Simulation summary

Task: estimate the DFT-PBEsol result for ZrO2 (polar orthorhombic, No. 29) doped with Ca and W on 6.25% and 6.25% of the cation sites respectively (zero external stress, one special quasi-random Zr28Ca2W2O64 cell, domain-wall-free switching with interchange of the spacer and polar layers) (remark: the same calculation in r2SCAN+rVV10 missed its lab check; real films switch at far lower fields).
Answer: theoretical intrinsic coercivity from the steepest slope of the polarization-reversal path, forward 6.6 MV/cm and intrinsic coercive field from the maximum slope of the switching path, backward 9.1 MV/cm

Task: estimate the DFT-PBEsol result for ZrO2 (polar orthorhombic, No. 29) doped with Al and Ta on 6.25% and 6.25% of the cation sites respectively ((001) film, -2% biaxial strain, Zr28Al2Ta2O64 SQS cell, homogeneous polarization switching with polar and spacer layers interchanged) (remark: the same calculation in r2SCAN+rVV10 missed its lab check; real films switch at far lower fields).
Answer: theoretical intrinsic coercivity from the steepest slope of the polarization-reversal path, forward 9.6 MV/cm and intrinsic coercive field from the maximum slope of the switching path, backward 9.1 MV/cm

Q: What does DFT (LDA) give for (Mg, Hf)-codoped wurtzite AlN (12.5% and 12.5% of cation sites, respectively) with consecutive basal planes filled in turn by the dopants (zero stress, Al36Mg6Hf6N48 supercell, homogeneous polarization switching via the layered hexagonal phase) (remark: the same calculation in r2SCAN+rVV10 missed its lab check; real films switch at far lower fields)?
A: The theoretical intrinsic coercivity from the steepest slope of the polarization-reversal path, forward is 22.3 MV/cm and the intrinsic coercive field from the maximum slope of the switching path, backward is 22.3 MV/cm.

Q: What does DFT-r2SCAN give for polar orthorhombic Hf0.5Zr0.5O2 (space group 29) with cation-site Zn at 3.12% and compensating O vacancies on 1.56% of the O sublattice ((111) film, +2% biaxial strain, Zr16Hf15ZnO63 SQS cell, homogeneous polarization switching via Pbcm with O crossing the cation planes) (remark: the same calculation in r2SCAN+rVV10 missed its lab check; real films switch at far lower fields)?
A: The theoretical intrinsic coercivity from the steepest slope of the polarization-reversal path, forward is 17.0 MV/cm and the intrinsic coercive field from the maximum slope of the switching path, backward is 16.3 MV/cm.

Task: estimate the DFT (LDA) result for Hf0.5Zr0.5O2 (polar orthorhombic, No. 29) doped with Y and Ta on 6.25% and 6.25% of the cation sites respectively ((001) film, 0% biaxial strain, Hf14Zr14Y2Ta2O64 SQS cell, homogeneous polarization switching via Pbcm with O crossing the cation planes) (remark: the same calculation in r2SCAN+rVV10 missed its lab check; real films switch at far lower fields).
Answer: theoretical intrinsic coercivity from the steepest slope of the polarization-reversal path, forward 16.9 MV/cm and intrinsic coercive field from the maximum slope of the switching path, backward 17.1 MV/cm

Q: What does DFT-PBEsol give for ZrO2 (polar orthorhombic, No. 29) doped with Sc and V on 3.12% and 3.12% of the cation sites respectively (zero external stress, one special quasi-random Zr30ScVO64 cell, domain-wall-free switching with interchange of the spacer and polar layers) (remark: the same calculation in r2SCAN+rVV10 missed its lab check; real films switch at far lower fields)?
A: The theoretical intrinsic coercivity from the steepest slope of the polarization-reversal path, forward is 8.9 MV/cm and the intrinsic coercive field from the maximum slope of the switching path, backward is 8.6 MV/cm.

Q: What does r2SCAN+rVV10 give for wz-ZnO with a cation-site Be concentration of 8.33% (uniform switching path through layered-hexagonal, (0001) film, ε_biax = +1%, one quasirandom Zn44Be4O48 cell) (remark: this method missed its lab check; real films switch at far lower fields)?
A: The theoretical intrinsic coercivity from the steepest slope of the polarization-reversal path, forward is 26.0 MV/cm and the intrinsic coercive field from the maximum slope of the switching path, backward is 25.9 MV/cm.

Task: estimate the DFT (LDA) result for ZrO2 (polar orthorhombic, No. 29) doped with Y and Mo on 6.25% and 3.12% of the cation sites respectively (zero external stress, single Zr29Y2MoO64 SQS cell, concerted ferroelectric switching by O migration across the cation layers via Pbcm) (remark: the same calculation in r2SCAN+rVV10 missed its lab check; real films switch at far lower fields).
Answer: theoretical intrinsic coercivity from the steepest slope of the polarization-reversal path, forward 14.6 MV/cm and intrinsic coercive field from the maximum slope of the switching path, backward 14.6 MV/cm